Computed values

a single Hf adatom on Ag(111) was studied in r2SCAN+rVV10 (remark: functionals disagree on its spin), where its d<sub>TS</sub>(ad–Ag), shortest, lowest-barrier hop equals 2.66 Å, its perpendicular height at the transition state for the most favourable hop, referenced to the clean surface's highest atom equals 1.98 Å, its atoms-in-molecules (AIM) charge at the saddle point of the minimum-barrier hop equals 0.95 e and its abs(μ<sub>spin</sub>) on the adatom (Hirshfeld, easiest-hop saddle) equals 1.33 Bohr magnetons.